First-principles data

According to transition-state theory on rev-vdW-DF2//r2SCAN+rVV10 (no better than guessing on published processes), the initial uptake of tricarbonyl(trimethylenemethane)ruthenium after the inhibitor butanal (100 Pa; a full layer wherever it stays) on pristine Ru(0001) compared to a-TiO2 with a surface OH density of 4.1 per nm² (precursor gas at 10 Pa) (remark: this method missed its lab check on sticking probabilities; first steps on ideal surfaces, not a film's selectivity; one patch of a glass that a learned potential made; this approach missed its lab check on selectivity; uptake on Ru(0001) may be too high; uptake on TiO2 is rough) has a log10 of the uptake selectivity for Ru(0001) over TiO2 (ratio of rates) at 150 °C of -2.8 and a log10 of the uptake selectivity for Ru(0001) over TiO2 (ratio of rates) at 250 °C of -1.8.